DFT results

| formula | space group | case | theory | remark | result |
|---|---|---|---|---|---|
| C2 Na2 Pd1 | No. 164 | - | AMSET (on r2SCAN's bands) | - | electron mobility in the photodiode 120.4 cm²/Vs; hole drift mobility in the photodiode 18.6 cm²/Vs |
| Pr1 Tl2 | No. 65 | - | DFT-r2SCAN | - | B_0 51 GPa |
| ordered Hg0.5Zn0.5SnSb2 | No. 82 | - | r2SCAN+rVV10 | - | cell volume per atom 32.6 Å³ per atom |
| Ge1 La1 | No. 63 | - | DFT-PBEsol | - | shear modulus of elasticity 39 GPa; Young's modulus E 98 GPa |
| ordered CdSnSb0.5As1.5 | No. 5 | (001) face | r2SCAN+rVV10 | - | surface energy per unit area 0.65 J/m2 |
| Sb4 Se3 | No. 62 | - | HSE06+D3 | - | cell volume per atom 29.0 Å³ per atom |
| B1 O3 S3 Sm3 | No. 2 | - | DFT-r2SCAN | 4f moments left out | magnetic moment 0.00 μB per atom |
| Cd1 Cu2 S2 Si1 Te2 | No. 5 | - | PBEsol, with HSE06's band energies | - | acoustic-mode share of the resistance to electron transport, to the nearest 5 percent 5 %; momentum relaxation time τ_m of electrons 92 fs; μ_e (best axis, full e–ph matrix elements) 1000 cm²/Vs; magnitude of the Seebeck coefficient at an electron concentration of 10¹⁸ cm⁻³ in that model 250 μV/K; HSE06 electron DOS effective mass 0.17 m0; product of the electron mobility and the 3/2 power of the relative DOS effective mass 63 cm²/Vs |
| Gd2 Mo4 O15 | No. 14 | - | r2SCAN+U | - | theoretical density 4.66 g/cm³; energy above the convex hull of competing phases 44 meV/atom |
| Dy2 S1 Se2 | No. 62 | (001) face | r2SCAN+rVV10 | - | surface energy per unit area 0.91 J/m2 |
| Co2 Ge2 Sm1 | No. 139 | - | DFT-r2SCAN | - | formation energy per atom -0.56 eV per atom |
| Mg2Al3CrS8 | R-3m | - | DFT-r2SCAN | - | shear modulus of elasticity 39 GPa; Young's modulus E 103 GPa |